PET-OMAD-S (machine-learned potential) predicts that the Pt-Zn compound Pt$_5$Zn (space group #123) has a volume of 14.7 Å³ per atom.
PBEsol gives the Ir-Mn-Ag compound IrMn$_3$Ag$_2$ (space group #6) a volume of 14.5 Å³ per atom.
r2SCAN gives Ag2 Bi2 O4 Se2 Zr1 (space group #139) (biaxially strained by -0.75% in the (001) plane) a volume of 16.5 Å³ per atom.
SevenNet-l3i5 (machine-learned potential) gives Sr2AsF (space group R-3m) a volume of 26.9 Å³ per atom.
MS1 predicts that Al6 As1 N1 P4 (space group #156) (under 8 GPa pressure) has a volume of 17.9 Å³ per atom.
PBEsol predicts that the titanium vanadium molybdenum oxide TiVMo$_2$O$_6$ (space group #146) (uniaxially strained by +2% along [0001]) (remark: doubtful) has a volume of 10.2 Å³ per atom.
r2SCAN gives the cesium beryllium arsenide CsBe$_4$As$_3$ (space group #123) a volume of 18.9 Å³ per atom.
optPBE-vdW gives the Rh-Al-Cu compound RhAlCu$_2$ (space group #25) a volume of 13.4 Å³ per atom.
r2SCAN gives the rhodium silver germanide Rh$_2$AgGe (space group #123) (67% unlike-species pairs, P4/mmm ordering) a volume of 14.6 Å³ per atom.
PBEsol predicts that the indium aluminum phosphide In$_2$AlP$_3$ (space group #12) (biaxially strained by +2.25% in the (001) plane) has a volume of 19.4 Å³ per atom.
PBEsol gives the copper tin antimonide CuSn$_2$Sb$_3$ (space group #9) a volume of 31.2 Å³ per atom.
r2SCAN predicts that LuPt5 (space group P6/mmm) has a volume of 17.9 Å³ per atom.
PBEsol predicts that As2 Bi1 Sb3 Y6 (space group #12) has a volume of 27.2 Å³ per atom.
PBEsol gives Mg4SeSTe2 (space group C2) a volume of 28.5 Å³ per atom.
PBEsol gives the Pt-Al compound Pt$_2$Al$_3$ (space group #164) (uniaxially strained by -1.2% along [0001]) a volume of 15.8 Å³ per atom.
SevenNet-0 (machine-learned potential) predicts that matlockite-type GdOCl (uniaxially strained by +3% along [001]) has a volume of 18.2 Å³ per atom.
MACE-MPA-0 (machine-learned potential) gives Ba2 Cu1 Fe1 O3 S1 (space group #129) (biaxially strained by -1.2% in the (100) plane) a volume of 16.7 Å³ per atom.
PBEsol predicts that As4 Ga5 P1 (space group #44) (biaxially strained by +1.5% in the (001) plane) has a volume of 22.5 Å³ per atom.
PBEsol gives the niobium molybdenum chromium nitride Nb$_2$MoCrN$_4$ (space group #187) a volume of 9.7 Å³ per atom.
PBEsol gives the calcium magnesium tantalum oxide CaMgTa$_4$O$_{10}$ (space group #38) a volume of 14.8 Å³ per atom.
r2SCAN gives the zirconium indium nitride Zr$_3$InN (space group #221) a volume of 18.3 Å³ per atom.
PET-OMat-S (machine-learned potential) gives Cr3Co13 (space group Amm2) a volume of 10.8 Å³ per atom.
PBEsol gives Ti2TaVGe2 (space group Immm) a volume of 15.5 Å³ per atom.
MACE-MPA-0 (machine-learned potential) gives In4Al2NSb5 (space group Pm) a volume of 29.9 Å³ per atom.